DFT results

r2SCAN predicts that CuGaCl4 (I-4) (-2% biaxial strain in the (001) plane) has a min. optical phonon freq. at Γ (imag. as negative) of 59.56 cm⁻¹, an average high-frequency dielectric constant of 3.193, a polarization-averaged long-wavelength refractive index of 1.787 and a refractive index difference n_e − n_o of 0.078.
PET-OMAD-S (machine-learned potential) gives Cd2Pb3S3Se2 (Imm2) (at the lattice parameters of Cd2Hg3S3Se2) a min. optical phonon freq. at Γ (imag. as negative) of -78.79 cm⁻¹.
PBEsol predicts that Cs2PbCl2At2 (I4/mmm) (P = 1.5 GPa) has a min. optical phonon freq. at Γ (imag. as negative) of 20.31 cm⁻¹, an average high-frequency dielectric constant of 4.474 and a polarization-averaged long-wavelength refractive index of 2.115.
SOGGA predicts that stannite copper cadmium tin selenide (I-42m) (uniaxially strained by +4.5% along [001]) has a min. optical phonon freq. at Γ (imag. as negative) of 44.21 cm⁻¹.